Simulation summary

a-HfAl2O5, reaction Al-O + H2 → Al-H + H-O of one molecule with one Al-O bond, for one representative 1.82 Å Al–O bond, attacked Al coordinated by 5 O, leaving O by 3 Al, at 98° and 132° to the breaking bond by r²SCAN+rVV10 (remark: a learned potential made the glass) => calculated Γ-point band gap of the cell before the molecule is introduced 4.63 eV, calculated Γ-point band gap of the supercell in the pre-reaction complex 4.65 eV
amorphous SiO2 with one OH group per six Si atoms (Si36O75H6 model), reaction Si-O + CH3OH → Si-OCH3 + H-O of one molecule with one Si-O bond, attack at the Si of one SiO4 unit, 1.61 Å bond taken as typical, leaving O shared by 2 Si with a bridging angle of 156° by PBE0-D3(BJ) on r²SCAN+rVV10 geometries (remark: the glass is a bond-switching model) => calculated Γ-point band gap of the cell before the molecule is introduced 8.18 eV, calculated Γ-point band gap of the supercell in the pre-reaction complex 7.37 eV, calculated Eg(Γ) at the transition state 7.94 eV, calculated Γ-point band gap of the product supercell 7.95 eV
a-Zr2Al2O7, reaction Zr-O + HBr → Zr-Br + H-O of one molecule with one Zr-O bond, single 2.17 Å Zr–O bond, a low-TS, low-product choice, attacked Zr linked to 7 O, leaving O linked to 1 Al and 2 Zr at angles of 99° and 138° to the bond by PBE0-D3(BJ) on r²SCAN+rVV10 geometries (remark: a learned potential made the glass) => calculated Γ-point band gap of the cell before the molecule is introduced 5.81 eV
amorphous LaAlO3, reaction La-O + HBr → La-Br + H-O of one molecule with one La-O bond, at one 2.32 Å bond picked for a low product, with the attacked La bonded to 6 O, and the leaving O to 4 La at angles of 108°, 112° and 126° to the bond by PBE0-D3(BJ) on r²SCAN+rVV10 geometries (remark: a learned potential made the glass) => calculated Γ-point band gap of the cell before the molecule is introduced 6.00 eV
a-Hf2Si2O5N2, reaction Si-O + HBr → Si-Br + H-O of one molecule with one Si-O bond, at one 1.6 Å bond picked for a low transition state and for a low product, with the attacked Si bonded to 3 O and 1 N, and the leaving O to 1 Si and 1 Hf at an angle of 137° to the bond by PBE0-D3(BJ) on r²SCAN+rVV10 geometries (remark: a learned potential made the glass) => calculated Γ-point band gap of the cell before the molecule is introduced 4.96 eV, calculated Γ-point band gap of the supercell in the pre-reaction complex 4.98 eV
amorphous SnO2, reaction Sn-O + NH3 → Sn-NH2 + H-O of one molecule with one Sn-O bond, at one 2.01 Å bond picked for a low transition state, with the attacked Sn bonded to 6 O, and the leaving O to 3 Sn at angles of 132° and 138° to the bond by PBE0-D3(BJ) on r²SCAN+rVV10 geometries (remark: a learned potential made the glass) => calculated Γ-point band gap of the cell before the molecule is introduced 3.08 eV, calculated Γ-point band gap of the supercell in the pre-reaction complex 3.24 eV
a-La2Si2O7, reaction La-O + H2 → La-H + H-O of one molecule with one La-O bond, at one representative 2.43 Å La–O bond, attacked La coordinated by 8 O, leaving O by 1 Si and 2 La at 108° and 157° to that bond by PBE0-D3(BJ) on r²SCAN+rVV10 geometries (remark: a learned potential made the glass) => calculated Γ-point band gap of the cell before the molecule is introduced 6.59 eV, calculated Γ-point band gap of the supercell in the pre-reaction complex 6.65 eV
a-As2Se3, reaction As-As + HF → As-F + H-As of one molecule with one As-As bond, d(As–As) = 2.57 Å, site selected for a low-lying TS, attacked As (2 Se + 1 As), leaving As (2 Se + 1 As, at 93° and 104° to the bond) by r²SCAN+rVV10 (remark: a learned potential made the glass; the highest of 2 saddles) => calculated Eg(Γ) at the transition state 1.05 eV
amorphous Si-O-C network in which 9% of the atoms are C and none are H (model stoichiometry Si42C10O64), reaction Si-C + HCl → Si-Cl + H-C of one molecule with one Si-C bond, reaction at Si having 2 Si–O and 2 Si–C bonds, cleaving a representative 1.89 Å bond to C that is 4-fold coordinated by Si at 82°, 112° and 120° to the cleaved bond by r²SCAN+rVV10 (remark: the glass is a bond-switching model) => calculated Γ-point band gap of the cell before the molecule is introduced 5.29 eV, calculated Γ-point band gap of the supercell in the pre-reaction complex 5.29 eV, calculated Eg(Γ) at the transition state 4.28 eV, calculated Γ-point band gap of the product supercell 4.84 eV
a-SiCN:H with 21 at.% H (modeled as Si46N32C26H28), reaction Si-H + HCl → Si-Cl + H2 of one molecule with one Si-H bond, single 1.5 Å bond chosen as typical, d(Si–H) = 1.50 Å and d(Si–C) = 1.82, 1.84, 1.88 Å at the attacked Si, leaving H coordinated to 1 Si by PBE0-D3(BJ) on r²SCAN+rVV10 geometries (remark: the glass is a bond-switching model; this glass's gap and easiest reactions may be those of defects) => calculated Γ-point band gap of the cell before the molecule is introduced 3.17 eV, calculated Γ-point band gap of the supercell in the pre-reaction complex 2.79 eV, calculated Eg(Γ) at the transition state 2.69 eV, calculated Γ-point band gap of the product supercell 3.12 eV
a-GeSe2, reaction Ge-Se + H2O → Ge-OH + H-Se of one molecule with one Ge-Se bond, attack at the Ge of one GeSe4 unit, 2.4 Å bond taken as typical, leaving Se shared by 2 Ge with a bridging angle of 101° by PBE0-D3(BJ) on r²SCAN+rVV10 geometries (remark: a learned potential made the glass) => calculated Γ-point band gap of the cell before the molecule is introduced 2.25 eV, calculated Γ-point band gap of the supercell in the pre-reaction complex 2.28 eV, calculated Γ-point band gap of the product supercell 2.18 eV
a-Zn2SiO4, reaction Zn-O + CH3OH → Zn-OCH3 + H-O of one molecule with one Zn-O bond, one site picked for a low TS, d(Zn–O) = 1.94 Å, CN(attacked Zn) = 4 O, CN(leaving O) = 1 Si + 2 Zn, angles to the bond at O = 91°, 164° by PBE0-D3(BJ) on r²SCAN+rVV10 geometries (remark: a learned potential made the glass; the attacked bond doesn't fully break) => calculated Eg(Γ) at the transition state 4.92 eV, calculated Γ-point band gap of the product supercell 4.93 eV